DFT results

In₂SSeTe, free-standing 2D crystal / HSE06 (remark: doubtful) / E$_{vac}$ − E$_{VBM}$ 5.46 eV
monoclinic Pb$_3$Se$_2$Te(110) (space group P2/m, No. 10), thickness t = 11.4 Å / mBEEF / E$_{vac}$ − E$_{VBM}$ 4.95 eV
orthorhombic MgCd$_2$S$_2$Se(100) (space group Imm2, No. 44), thickness t = 6.2 Å / mTASK / E$_{vac}$ − E$_{VBM}$ 6.07 eV
orthorhombic NbSiC$_2$(100) (space group Pmn2$_1$, No. 31), thickness t = 6.3 Å / HISS / E$_{vac}$ − E$_{VBM}$ 4.67 eV
Hf3Se4Te2 (space group C2/m), sheet, 1 layer / r2SCAN / E$_{vac}$ − E$_{VBM}$ 5.16 eV
orthorhombic CsK$_2$Br$_3$(010) (space group Immm, No. 71), thickness t = 6.9 Å / r2SCAN+D4 / E$_{vac}$ − E$_{VBM}$ 6.02 eV
EuI2 (space group P21/c), (010) surface, 8.1 Å film / HISS / E$_{vac}$ − E$_{VBM}$ 5.27 eV
hexagonal GaAl$_2$As$_3$(10$\bar{1}$0) (space group P6$_3$mc, No. 186), thickness t = 3.5 Å / LDA / E$_{vac}$ − E$_{VBM}$ 5.73 eV
rhombohedral MgHg$_3$ZnTe$_5$(11$\bar{2}$0) (space group R3m, No. 160), thickness t = 4.5 Å / WC / E$_{vac}$ − E$_{VBM}$ 5.37 eV
trigonal TlCdAsBr$_6$(11$\bar{2}$0) (space group P312, No. 149), thickness t = 13.9 Å / r2SCAN / E$_{vac}$ − E$_{VBM}$ 7.04 eV
RbAu2AsS4 (space group I222), (001) surface, 8.6 Å film / GAM / E$_{vac}$ − E$_{VBM}$ 5.76 eV
Zr2Se3Te (space group C2/m), sheet, 1 layer / MS-B86bl / E$_{vac}$ − E$_{VBM}$ 5.03 eV
monoclinic Cd$_2$SnBr$_6$ (space group C2/m, No. 12), sheet, 1-layer / SOGGA / E$_{vac}$ − E$_{VBM}$ 6.27 eV
trigonal Ac$_2$S$_2$Te(11$\bar{2}$0) (space group P$\bar{3}$m1, No. 164), thickness t = 9.7 Å / r2SCAN+SOC / E$_{vac}$ − E$_{VBM}$ 4.47 eV
monoclinic RhNbO$_4$(001) (space group P2/c, No. 13), thickness t = 12.8 Å / v2-sregTM / E$_{vac}$ − E$_{VBM}$ 5.88 eV
orthorhombic RaAg$_2$SiSe$_4$(001) (space group I222, No. 23), thickness t = 12.5 Å / HSE06 / E$_{vac}$ − E$_{VBM}$ 5.26 eV
trigonal Na$_2$CdSTe(11$\bar{2}$0) (space group P3m1, No. 156), thickness t = 4.6 Å / HSE06 / E$_{vac}$ − E$_{VBM}$ 4.94 eV
BeHg3Te4 (space group I-42m), (100) surface, 15.7 Å film / r2SCAN (remark: doubtful: the cells may differ in a second way, such as a distortion that only some of them made, so their differences needn't come from the stated change) / E$_{vac}$ − E$_{VBM}$ 5.24 eV
SrZn2F6 (space group P-31m), (11-20) surface, 10.6 Å film / HSE06 / E$_{vac}$ − E$_{VBM}$ 9.35 eV
orthorhombic MgCd$_2$Hg$_2$Te$_5$(100) (space group Imm2, No. 44), thickness t = 9.2 Å / HSE12s / E$_{vac}$ − E$_{VBM}$ 5.73 eV
tetragonal Ca$_2$BiF(100) (space group P4/nmm, No. 129), thickness t = 11.6 Å / HSEsol+SOC / E$_{vac}$ − E$_{VBM}$ 3.06 eV
orthorhombic CaO$_2$ (calcium dioxide) (space group Immm, No. 71), (001) surface plane, thickness t = 13.7 Å / optB88-vdW / E$_{vac}$ − E$_{VBM}$ 4.22 eV
Ge2AlTaO6, sheet / LDA / E$_{vac}$ − E$_{VBM}$ 6.00 eV
monoclinic Mo$_2$SeTe$_3$ (space group P2/m, No. 10), sheet, 4 ML / WC / E$_{vac}$ − E$_{VBM}$ 4.83 eV